crystal & system & theory & remark & ⁷¹Ga quadrupolar coupling constant C_Q [MHz] \\
\hline
reduced-density amorphous InGaZnO$_4$ (ρ = 5.24 g cm⁻³) & Ga atom (bonded to 4 O; 3.59 Å from the defect) at interstitial H (charge -1; as a hydroxyl; nearest metals Zn at 2.4 Å, Zn at 2.4 Å, Ga at 2.6 Å, In at 2.9 Å and In at 3.5 Å) & HSE06 on r2SCAN geometries & such values missed their lab check; a learned potential made the glass; it may ionize in a larger cell; metals trap two of the electrons, and in HSE06 such forms are almost never as stable as charge +1 & 22.2 \\